Computed values

Gd-doped polar orthorhombic Hf0.5Zr0.5O2 (Pca2₁) with Gd on 12.5% of cation sites and charge-compensating vacancies on 3.12% of O sites (Hf14Zr14Gd4O62 SQS (one configuration), (001) film strained biaxially by -2%, collective polarization reversal, anions crossing the cation planes, Pbcm-mediated) was studied in r²SCAN (remark: the same calculation in r2SCAN+rVV10 missed its lab check; real films switch at far lower fields), where its intrinsic coercive field from the path's steepest slope (forward) equals 21.1 MV/cm and its intrinsic coercive field from the path's steepest slope (backward) equals 16.8 MV/cm.

Within r²SCAN molecular dynamics, one impact of a neutral 25 eV He atom on clean W(100) surface (normal incidence, impact parameters 1.45 and 1.70 Å to two top-layer W atoms, slab at 0 K, depth measured from the topmost host atom, positive inward) (remark: one trajectory, not a mean) is found to have a kinetic energy of the slab (at 168.7 fs) of 4.42 eV.